DFT results

* Ti₂SiS₅ in P1, #1: r2SCAN+rVV10 volume 20 Å³/atom
* TlInSiF₆ in Cmme, #67: r2SCAN+rVV10 net moment 0.0 μB/atom
* Cu₄(SO₄)Te in P4/n, #85: PET-MAD, harmonic, on a structure that the potential relaxed and DFT didn't lowest optical phonon at Γ (negative if imaginary) by a learned potential 48 cm⁻¹, highest phonon at Γ without the LO shift by a learned potential 1099 cm⁻¹, lowest phonon among the waves that double the cell (negative if imaginary) by a learned potential 31 cm⁻¹, most imaginary phonon (negative, or 0 if there is none) by a learned potential 0 cm⁻¹, top of the phonon spectrum by a learned potential 1117 cm⁻¹, mean phonon frequency by a learned potential 329 cm⁻¹
* BaC2 in I-4m2: DFT-r2SCAN calculated band gap 2.7 eV
* CuBS₂ in Pmc2₁, #26: DFT-r2SCAN shear modulus 67 GPa
* CuSiO3 in Pnma: r2SCAN+U shear modulus 69 GPa, Young's modulus 181 GPa
* FePd3Al4 in R3: DFT-r2SCAN largest atomic moment 2.19 μB, magnetisation 0.00 T, size of the spin polarisation at Fermi level 0.00 %, lead of parallel spins over the best other order -10 meV per magnetic atom
* Cs₂NaAlF₆ in Fm3̄m, #225: DFT-r2SCAN bulk modulus 44 GPa
* AlO(NO₃) in Pca2₁, #29: r2SCAN+rVV10 volume 10 Å³/atom
* K₃CoFe₃O₈ in P1, #1: DFT-HSE06 energy of formation -1.6 eV/atom
* K3MoCr2H12 in C2/m: DFT-HSE06 calculated least direct gap 2.75 eV
* PtOF₂ in Cmc2₁, #36: r2SCAN+rVV10 calculated least direct gap 1.55 eV